Simulation summary

When Tl in Cu at 250 °C and −1.5 GPa is calculated with LDA (remark: positive pressure is hydrostatic tension), the binding energy of the solute–vacancy pair is 0.492 eV, the solute relaxation volume is 11.8 Å3, the diffusion activation energy Q_solute is 1.80 eV and the log₁₀ D_solute (cm²/s) is -19.42.